compound; symmetry; method; remark; calculated band gap [eV]
ordered Mg0.5Hg0.5SiN2; I-4; r2SCAN meta-GGA; -; 1.9
Ba2LaCeTi2N6; P21; HSE06 hybrid DFT; -; 2.0
ordered LiGa0.8Al2.2O2N2; Pmc21; HSE06 hybrid DFT; -; 5.0
SrPtO3; Pnma; HSE06 hybrid DFT; -; 1.7
LiY8Cu3P4O8; Aem2; HSE06 hybrid DFT; -; 1.0
barium zinc sulfide BaZn4S5; P213; HSE06 hybrid DFT; -; 3.1
Nd2(C2H10N2)(SO4)4; P-1; HSE06 hybrid DFT; 4f levels left out; 7.7
TaNb2Pb; P4/nmm; r2SCAN+rVV10; -; 0.0
Ga23SbB8N32; P1; HSE06 hybrid DFT; -; 2.1
Ba16AcSn15O47F; P1; B3LYP; -; 2.9
BaGa2Te4; I422; HSE06 hybrid DFT; -; 1.2
SiSe; Cmc21; HSE06 with spin-orbit coupling; -; 1.0
Na8La10N2S17; Cm; r2SCAN meta-GGA; -; 1.4
NbO(AsO4); Pnma; r2SCAN meta-GGA; -; 3.0
niobium vanadium oxide NbV3O10; P-4m2; HSE06 hybrid DFT; -; 2.6
chalcopyrite MgSnAs2; I-42d; HSE06 hybrid DFT; -; 1.2